Calculated properties

Formula & Symmetry & Case & Method & Remark & Lattice thermal conductivity at 300 K (perpendicular to c) [W/(m K)] & Lattice thermal conductivity at 300 K (along c) [W/(m K)] \\
\hline
4H-SiC & P63mc & Na_i, 4H polytype, charge +1, no free-carrier scattering, 1e20 defects/cm³ & PBEsol (partly with r2SCAN force constants) + T-matrix and Boltzmann transport & the same calculation in r2SCAN missed its lab check on dopants that give free carriers; the defect's scattering is probably a little low; from a small supercell, whose images affect the defect strongly & 296 & 257 \\